## Zn3STe2 (space group Cmc2_1)
PBEsol+D3(BJ) results
hole effective mass (harmonic mean over directions): 0.299 m_0